First-principles data

formula, system, theory, remark, "E_B(O 1s) − ⟨E_B(O 1s, defect-free film)⟩ [eV]"
melt-quenched amorphous InGaZnO4 (quench rate 3 K/ps), "O atom (of a hydroxyl; neighbours Ga at 1.94 Å (which has 6 O), Ga at 2.07 Å (5 O), Zn at 2.50 Å (5 O); H at 0.972 Å; 0.97 Å from the defect) at interstitial H (charge -1; as a hydroxyl; nearest metals Ga at 2.4 Å, Ga at 2.5 Å, Zn at 2.5 Å, Ga at 2.6 Å and In at 2.7 Å)", HSE06 ΔSCF on r²SCAN geometries, "a learned potential made the glass; metals trap two of the electrons, and in HSE06 such forms are almost never as stable as charge +1; includes a lasting rearrangement of the glass; without the cell's charged background, about 0.2 eV higher per unit of positive charge", 0.97